Simulation summary

With GGA-PBEsol, we obtain for Fe substituting for Pt in CaPtIn5 (P4/mmm) (1 in 4) a N(E) within ~0.4 eV of E_F of 0.399 states/eV per atom, a spin polarisation near the Fermi level of -13.24 %, a cell spin magnetic moment of 1.373 Bohr magnetons and a max. atomic spin moment m_s of 1.583 Bohr magnetons.
Calculations on Rb₂WClI₂Br₃ (Fmm2) with mBEEF yield a formation energy from the elements of -1.12 eV per atom.
Calculations on alpha-NbPd₃ with HSE12s yield a N(E) within ~0.4 eV of E_F of 0.374 states/eV per atom.
Calculations on Li₂US₃ (C2/m) with GGA-PBEsol yield a calculated energy gap between occupied and unoccupied states of 0.000 eV.
Calculations on In_{Ga} in niobium gallium carbide (Nb₂GaC) (R-3m) (1 in 7) with GGA-PBEsol yield a substitutional energy of 0.45 eV.
Calculations on the (010) surface of Bi3AsSe2 (C2/c) (6.9 Å film) with HISS (remark: doubtful: it includes the strain energy of another functional's geometry) yield a surface energy of 0.38 J/m^2.
With rev-vdW-DF2, we obtain for a sheet of WReO₆ (Amm2) (1 layer) a N(E) within ~0.2 eV of E_F of 0.367 states/eV per atom.
With HISS, we obtain for Ba₂SrFeSn₂O₉ (P3m1) (remark: doubtful: the cell and its end members may not have kept one structure) an energy of mixing ΔE_mix (reference states: Sr₃FeSn₂O₉ and Ba₃FeSn₂O₉, both in space group P-3m1) of 2.222 meV/atom.
With HSE06 hybrid DFT, we obtain for SrNiAl₂ (Cmcm) a N(E) within ~0.2 eV of E_F of 0.372 states/eV per atom.
With r2SCAN meta-GGA, we obtain for a neutral Hf-on-Ta antisite in HfTa2Nb2C5 (C2/m) (30-atom cell) a N(E) within ~0.4 eV of E_F of 0.294 states/eV per atom.
With HSE06 hybrid DFT, we obtain for the (11-20) surface of CdZn2S2Se (R3m) (7.9 Å film) a calculated E_g^dir of 2.951 eV.
With r2SCAN+rVV10, we obtain for MgRuCoSi(110) (F-43m) (8.2 Å film) (remark: doubtful: it includes the strain energy of another functional's geometry) a surface energy of 2.16 J/m^2.
With SevenNet-0 (machine-learned potential), we obtain for Hf₃Ta₃Ir₁₀ (P2/m) a shear sound speed (polycrystalline) of 1.178 km/s and a θ_D^el of 158.3 K.
Calculations on neutral V_{Te} (site 2 of 4) in Cd₆HgS₃Te₄ (R3m) (42-atom cell) with GGA-PBEsol yield a mean radial displacement of the defect's first coordination shell (positive outward) of -0.510 Å and a maximum host-atom displacement of 0.805 Å.
With GGA-PBEsol, we obtain for Cd₃ZnS₃Te(010) (Cm) (4.1 Å film) an ionization potential of 5.96 eV.
Calculations on a (110) film of Y3ScIn4 (about 10 Å thick, with Ga for the outermost In) with DFT-LDA yield a WF of 3.18 eV.
Calculations on ScZrN₂(11-20) (R-3m) (8.0 Å film) with r2SCAN meta-GGA yield a surface energy of 2.96 J/m^2.
With PET-OMat-S (machine-learned potential), we obtain for neutral Pt_{Fe} (next to 13 Fe and 1 Pt) in Fe₈Pt (I4/mmm) (27-atom cell, Fe-rich) an E_form of -0.03 eV.
Calculations on Sc_{Sr} in tetragonal SrCuO₂ (1 in 8) with SevenNet-0 (machine-learned potential) yield a substitutional energy of -1.63 eV.
With HSE06+D3, we obtain for a sheet of TiSnSe₄ (P2/c) (2 layers) a cleavage energy E_cl of 0.25 J/m^2.
With HSE06 hybrid DFT, we obtain for MgPt₅Pd₂(100) (I4/mmm) (7.8 Å film) (remark: doubtful: the k-mesh, or the interpolation on it, may be too coarse) a N(E) within ~0.2 eV of E_F of 0.526 states/eV per atom.
With BEEF-vdW, we obtain for Ge substituting for Ga (site 2 of 3) in U3Ga5 (Cmmm) (5% Ge) a N(E) within ~0.4 eV of E_F of 1.732 states/eV per atom.
Calculations on RhCu₅(10-10) (R32) (6.4 Å film) with r2SCAN meta-GGA yield a WF of 4.53 eV.
Calculations on a (110) slab of barium hexafluorosilicate (BaSiF₆) (Fm-3m) (15.1 Å film) with rev-vdW-DF2 yield an electron affinity χ of 2.79 eV.